Computed values

At the PBEsol level, trigonal Ta₃NbHf₂C₆ (P3m1, trigonal) (on the lattice of Ta3NbTi2C6) shows a density of states N(E) averaged over approximately E_F ± 0.4 eV of 0.275 states/eV per atom. At the optB88-vdW level, monoclinic RuAl (ruthenium aluminide) (P2/m, monoclinic) shows a density of states N(E) averaged over approximately E_F ± 0.4 eV of 0.774 states/eV per atom. According to PBEsol, cubic La₆Al₂CO (Fm3̄m, cubic) has a density of states N(E) averaged over approximately E_F ± 0.4 eV of 0.614 states/eV per atom, a VRH shear modulus G of 41.29 GPa, an E_Hill of 102.8 GPa, a largest normal-mode wavenumber at the simulation cell's Brillouin-zone center of 398.3 1/cm, a Poisson's ratio (Hill) of 0.245 and a polycrystalline P-wave velocity of 4.559 km/s. At the optB88-vdW level, monoclinic YAlHfN₂ (C2/m, monoclinic) shows a density of states N(E) averaged over approximately E_F ± 0.4 eV of 0.413 states/eV per atom. According to r2SCAN, Pd6AgAu3Sn2 (Cm) has a density of states N(E) averaged over approximately E_F ± 0.4 eV of 0.299 states/eV per atom, a largest normal-mode wavenumber at the simulation cell's Brillouin-zone center of 186.8 1/cm and a mixing energy relative to Pd₃Ag₂Sn and Pd₃Au₂Sn in the Cmmm structure of -4.238 meV atom⁻¹. According to LDA, TiTe2S (P21/m) has a density of states N(E) averaged over approximately E_F ± 0.4 eV of 0.299 states/eV per atom. At the HSE06 level, Ge3Bi2SeTe5 (R3m) shows a density of states N(E) averaged over approximately E_F ± 0.4 eV of 0.198 states/eV per atom. At the HSE06 level, L12 TiPd₃ shows a density of states N(E) averaged over approximately E_F ± 0.4 eV of 0.545 states/eV per atom. According to HSE06, beta′-MgAg has a density of states N(E) averaged over approximately E_F ± 0.4 eV of 0.288 states/eV per atom. According to LDA, Y2Ag2Sn (P2/m) has a density of states N(E) averaged over approximately E_F ± 0.4 eV of 0.677 states/eV per atom. At the LDA level, orthorhombic PtPdNi₂ (Cmmm, orthorhombic) shows a density of states N(E) averaged over approximately E_F ± 0.4 eV of 1.643 states/eV per atom, a spin polarization near the Fermi level of -38.93 % and a maximum site-projected spin moment of 0.702 μ_B. According to PBEsol, monoclinic Al₆C₃Te₂S (C2, monoclinic) has a density of states N(E) averaged over approximately E_F ± 0.4 eV of 0.215 states/eV per atom, a largest normal-mode wavenumber at the simulation cell's Brillouin-zone center of 664.1 1/cm and a mixing energy relative to Al₂CS and Al₂CTe in the P4̄m2 structure of 30.02 meV atom⁻¹. According to rMS-RPBEl, cubic Bi₃GaO (Pm3̄m, cubic) has a density of states N(E) averaged over approximately E_F ± 0.4 eV of 0.710 states/eV per atom. At the r2SCAN+D3(BJ) level, trigonal SbO (P3̄m1, trigonal) shows a density of states N(E) averaged over approximately E_F ± 0.4 eV of 0.159 states/eV per atom. At the r2SCAN level, Ti3AlC (Pm-3m) shows a density of states N(E) averaged over approximately E_F ± 0.4 eV of 0.638 states/eV per atom. At the vdW-DF3-opt1 level, orthorhombic Hf₃Ti₃In₂ (C222, orthorhombic) (remark: doubtful: the average over energy may be far from the value at the Fermi level itself, and can even change the other way) shows a density of states N(E) averaged over approximately E_F ± 0.4 eV of 1.006 states/eV per atom. According to PBEsol, Ca5Cu (P4/mmm) has a density of states N(E) averaged over approximately E_F ± 0.4 eV of 1.058 states/eV per atom and a largest normal-mode wavenumber at the simulation cell's Brillouin-zone center of 189.0 1/cm. At the r2SCAN level, monoclinic CaMo₂O₅ (P2₁/m, monoclinic) (+1.5% biaxial strain in the (100) plane) shows a density of states N(E) averaged over approximately E_F ± 0.4 eV of 0.418 states/eV per atom, a total energy per atom referenced to zero strain of 4.513 meV atom⁻¹ and an average of the two in-plane principal stresses (tension taken as positive) of 3.444 GPa. According to HSE06, Mg6Ga3Si2Ge (C2) has a density of states N(E) averaged over approximately E_F ± 0.4 eV of 0.169 states/eV per atom and a mixing energy relative to Mg₂GaSi and Mg₂GaGe in the Amm2 structure of 0.259 meV atom⁻¹. According to r2SCAN, LuScCu4O8 (I-4) has a density of states N(E) averaged over approximately E_F ± 0.4 eV of 0.247 states/eV per atom, a spin polarization near the Fermi level of 89.70 %, a largest normal-mode wavenumber at the simulation cell's Brillouin-zone center of 661.9 1/cm, a maximum site-projected spin moment of 0.340 μ_B and a mixing energy relative to ScCu₂O₄ and LuCu₂O₄ in the I41/a structure of 1.692 meV atom⁻¹. At the HSE06 level, monoclinic TiV₅ (P2/m, monoclinic) shows a density of states N(E) averaged over approximately E_F ± 0.4 eV of 1.100 states/eV per atom. According to optPBE-vdW, Ba3Fe2S6 (I4/mmm) (remark: not the ground state) has a density of states N(E) averaged over approximately E_F ± 0.4 eV of 0.706 states/eV per atom, a spin polarization near the Fermi level of -61.84 % and a maximum site-projected spin moment of 3.301 μ_B. According to MS-PBEl, cubic MgMo₂O₄ (Fd3̄m, cubic) has a density of states N(E) averaged over approximately E_F ± 0.4 eV of 0.481 states/eV per atom. At the SOGGA11 level, orthorhombic CaPd₂Zn₂ (Fmmm, orthorhombic) shows a density of states N(E) averaged over approximately E_F ± 0.4 eV of 0.363 states/eV per atom.